DFT results

Cs2RbBiTe3 (space group P213), (100) surface / r2SCAN+rVV10 / ionization potential: 4.11 eV
Ni4TaNb3Sb4O24 (space group P2, No. 3) / r2SCAN+U / FM stabilisation energy against the most favourable competing order: -5 meV per magnetic atom